Electron carriers in triclinic PtSi3As2 (P1, #1) was studied in HSE06 with spin–orbit coupling, where its Seebeck coefficient at 600 K and a carrier concentration of 1e+18 cm⁻³ equals -511 uV/K, its Seebeck coefficient at 600 K and a carrier concentration of 1e+19 cm⁻³ equals -322 uV/K, its Seebeck coefficient at 600 K and a carrier concentration of 1e+20 cm⁻³ equals -174 uV/K and its Seebeck coefficient at 600 K and a carrier concentration of 1e+21 cm⁻³ equals -54 uV/K.
Within HSE06 with spin–orbit coupling, p-type conduction in γ-CaSO4 (P6_222, #180) is found to have a Seebeck coefficient at 600 K and a carrier concentration of 1e+18 cm⁻³ of 756 uV/K, a Seebeck coefficient at 600 K and a carrier concentration of 1e+19 cm⁻³ of 557 uV/K, a Seebeck coefficient at 600 K and a carrier concentration of 1e+20 cm⁻³ of 360 uV/K and a Seebeck coefficient at 600 K and a carrier concentration of 1e+21 cm⁻³ of 170 uV/K.
Within r²SCAN with spin–orbit coupling, electron carriers in orthorhombic Ti2Sn3O10 (Cmm2, #35) is found to have a Seebeck coefficient at 600 K and a carrier concentration of 1e+18 cm⁻³ of -628 uV/K, a Seebeck coefficient at 600 K and a carrier concentration of 1e+19 cm⁻³ of -430 uV/K, a Seebeck coefficient at 600 K and a carrier concentration of 1e+20 cm⁻³ of -236 uV/K and a Seebeck coefficient at 600 K and a carrier concentration of 1e+21 cm⁻³ of -83 uV/K.
Within r²SCAN with spin–orbit coupling, electron carriers in rhombohedral KErO2 (R-3m, #166) is found to have a Seebeck coefficient at 600 K and a carrier concentration of 1e+18 cm⁻³ of -635 uV/K, a Seebeck coefficient at 600 K and a carrier concentration of 1e+19 cm⁻³ of -437 uV/K, a Seebeck coefficient at 600 K and a carrier concentration of 1e+20 cm⁻³ of -244 uV/K and a Seebeck coefficient at 600 K and a carrier concentration of 1e+21 cm⁻³ of -91 uV/K.
P-type conduction in orthorhombic LiBiO2 (Ibam, #72) was studied in HSE06 with spin–orbit coupling, where its Seebeck coefficient at 600 K and a carrier concentration of 1e+18 cm⁻³ equals 667 uV/K, its Seebeck coefficient at 600 K and a carrier concentration of 1e+19 cm⁻³ equals 468 uV/K, its Seebeck coefficient at 600 K and a carrier concentration of 1e+20 cm⁻³ equals 270 uV/K and its Seebeck coefficient at 600 K and a carrier concentration of 1e+21 cm⁻³ equals 84 uV/K.
Electron carriers in monoclinic SrTi(AsO4)2 (C2/m, #12) was studied in HSE06 with spin–orbit coupling, where its Seebeck coefficient at 600 K and a carrier concentration of 1e+18 cm⁻³ equals -664 uV/K, its Seebeck coefficient at 600 K and a carrier concentration of 1e+19 cm⁻³ equals -466 uV/K, its Seebeck coefficient at 600 K and a carrier concentration of 1e+20 cm⁻³ equals -268 uV/K and its Seebeck coefficient at 600 K and a carrier concentration of 1e+21 cm⁻³ equals -86 uV/K.
Electrons in Zn2MoO4(SeO3) (P21) was studied in r²SCAN with spin–orbit coupling, where its Seebeck coefficient at 600 K and a carrier concentration of 1e+18 cm⁻³ equals -775 uV/K, its Seebeck coefficient at 600 K and a carrier concentration of 1e+19 cm⁻³ equals -577 uV/K, its Seebeck coefficient at 600 K and a carrier concentration of 1e+20 cm⁻³ equals -379 uV/K and its Seebeck coefficient at 600 K and a carrier concentration of 1e+21 cm⁻³ equals -186 uV/K.
Within HSE06 with spin–orbit coupling, p-type conduction in monoclinic HfPN3 (C2/c, #15) is found to have a Seebeck coefficient at 600 K and a carrier concentration of 1e+18 cm⁻³ of 652 uV/K, a Seebeck coefficient at 600 K and a carrier concentration of 1e+19 cm⁻³ of 454 uV/K, a Seebeck coefficient at 600 K and a carrier concentration of 1e+20 cm⁻³ of 261 uV/K and a Seebeck coefficient at 600 K and a carrier concentration of 1e+21 cm⁻³ of 102 uV/K.
P-type conduction in trigonal Ca3Ga3SbSi2O14 (P321, #150) was studied in r²SCAN with spin–orbit coupling (remark: The holes are so heavy that they may hop rather than move in bands, which the calculation assumes), where its Seebeck coefficient at 600 K and a carrier concentration of 1e+18 cm⁻³ equals 853 uV/K, its Seebeck coefficient at 600 K and a carrier concentration of 1e+19 cm⁻³ equals 655 uV/K, its Seebeck coefficient at 600 K and a carrier concentration of 1e+20 cm⁻³ equals 456 uV/K and its Seebeck coefficient at 600 K and a carrier concentration of 1e+21 cm⁻³ equals 257 uV/K.
P-type conduction in orthorhombic Sr2SnTe3 (Immm, #71) was studied in HSE06 with spin–orbit coupling, where its Seebeck coefficient at 600 K and a carrier concentration of 1e+18 cm⁻³ equals 679 uV/K, its Seebeck coefficient at 600 K and a carrier concentration of 1e+19 cm⁻³ equals 481 uV/K, its Seebeck coefficient at 600 K and a carrier concentration of 1e+20 cm⁻³ equals 282 uV/K and its Seebeck coefficient at 600 K and a carrier concentration of 1e+21 cm⁻³ equals 74 uV/K.
Within HSE06 with spin–orbit coupling, electrons in NaLiSi2O5·2H2O (C2/c) is found to have a Seebeck coefficient at 600 K and a carrier concentration of 1e+18 cm⁻³ of -498 uV/K, a Seebeck coefficient at 600 K and a carrier concentration of 1e+19 cm⁻³ of -302 uV/K and a Seebeck coefficient at 600 K and a carrier concentration of 1e+20 cm⁻³ of -127 uV/K.
Electron carriers in rhombohedral WTe2 (R3m, #160) was studied in HSE06 with spin–orbit coupling, where its Seebeck coefficient at 600 K and a carrier concentration of 1e+18 cm⁻³ equals -634 uV/K, its Seebeck coefficient at 600 K and a carrier concentration of 1e+19 cm⁻³ equals -438 uV/K, its Seebeck coefficient at 600 K and a carrier concentration of 1e+20 cm⁻³ equals -251 uV/K and its Seebeck coefficient at 600 K and a carrier concentration of 1e+21 cm⁻³ equals -99 uV/K.